DFT results

r²SCAN run on (112) MoNiP surface (Pnma), non-spin-polarized finished: surface energy = 1.6 J/m²
r²SCAN run on (100) Hf2TaGe2 surface (P4/mbm) finished: surface energy = 2.2 J/m²
r²SCAN run on (10-10) YZrNi8B2 surface (P6/mmm), non-spin-polarized finished: surface energy = 2.3 J/m²
r²SCAN run on (101) Zr3Si surface (P42/n) finished: surface energy = 1.9 J/m²
r2SCAN+rVV10 run on (100) KLuGe2O6 surface (C2/c) finished: surface energy = 1.1 J/m²
r2SCAN+rVV10 run on (100) ordered BiTe0.5S2.5 surface (Cmcm) (remark: perhaps lowered by a distortion) finished: surface energy = 0.2 J/m²
r2SCAN+rVV10 run on (111) Cs2PbBr6 surface (Fm-3m) finished: surface energy = 0.1 J/m²
r2SCAN+rVV10 run on (001) CaBi2O4 surface (C2/m) finished: surface energy = 0.4 J/m²
r²SCAN run on (1-20) CoNb8Mo3O32 surface (P1) (remark: may be polar) finished: surface energy = 0.6 J/m²
r²SCAN run on (110) BaZn3Sn surface (I4mm) finished: surface energy = 0.6 J/m²
r²SCAN run on (010) Ag2HgGeO4 surface (Fmm2) finished: surface energy = 0.5 J/m²
r2SCAN+rVV10 run on (100) zircon-type LuVO4 surface (I41/amd) finished: surface energy = 0.8 J/m²
r²SCAN run on (101) YCu6In6 surface (Immm) finished: surface energy = 1.0 J/m²
r2SCAN+rVV10 run on (310) anti-Th3P4-type Gd4Sb3 surface finished: surface energy = 1.1 J/m²
r²SCAN run on (100) perovskite CaSnO3 surface finished: surface energy = 1.4 J/m²
r²SCAN run on Ga16Al16As31P (Fmm2), (112) surface finished: surface energy = 0.8 J/m²
r²SCAN run on (11-22) Sr5Bi3 surface (P63/mcm) finished: surface energy = 0.6 J/m²
r2SCAN+rVV10 run on (0001) GaSiTe surface (R-3m) finished: surface energy = 0.1 J/m²
r²SCAN run on Y2O2(O2) (C2/m), (001) surface plane finished: surface energy = 1.1 J/m²
r²SCAN run on (103) Ni7Ge4 surface (Imm2), non-spin-polarized finished: surface energy = 1.4 J/m²
GGA-PBEsol run on ZnSiBiSb (R3m), (01-12) surface (remark: perhaps lowered by a distortion) finished: surface energy = 0.3 J/m²
r2SCAN+rVV10 run on (001) ordered CdGeSb0.5P1.5 surface (C2) (remark: may be polar) finished: surface energy = 0.8 J/m²
r²SCAN run on (110) ordered Mg0.25Hg0.25Cd0.5Te surface (I-42m) finished: surface energy = 0.3 J/m²
r²SCAN run on (310) Co5SiB2 surface (I4/mcm) finished: surface energy = 2.6 J/m²
r²SCAN run on K2Dy4Cu4Se9 (C2/m), (101) surface finished: surface energy = 0.5 J/m²
GGA-PBEsol run on (331) half-Heusler MgCuBi surface finished: surface energy = 0.8 J/m²
r²SCAN run on (010) MoGa2 surface (Cmcm) finished: surface energy = 1.4 J/m²
r2SCAN+rVV10 run on Zn2BeO3 (Cc), (33-1) surface finished: surface energy = 1.5 J/m²
r2SCAN+rVV10 run on (1-10) RhCd8In15Ge8As32 surface (P1) finished: surface energy = 0.7 J/m²
r²SCAN run on ZrMoMn (Cmcm), (112) surface finished: surface energy = 2.4 J/m²
r²SCAN run on (310) ordered GeSe0.75S0.25 surface (Pmn21) finished: surface energy = 0.2 J/m²
r²SCAN run on (100) KSbP2S6 surface (P21) finished: surface energy = 0.1 J/m²